formula & system & method & remark & adsorption energy (negative if bound) [eV] \\
\hline
PH2(tBu) adsorbed on α-cristobalite SiO2(101) with 4.9 single silanols per nm² & coverage 0.61 per nm², intact & HSE06-D3//r2SCAN+rVV10 & the same calculation in r2SCAN+rVV10 missed its lab check & -0.67 \\